DFT results

amorphous InGaZnO4 of low density (4.75 g/cm³), O atom (bonded to 1 In and 2 Zn at 1.87 to 2.04 Å), defect-free, quenched sample 5 by r²SCAN (remark: such values missed their lab check; a learned potential made the glass) → ¹⁷O QCC (C_Q) 5.42 MHz, electric-field-gradient (EFG) asymmetry η 0.51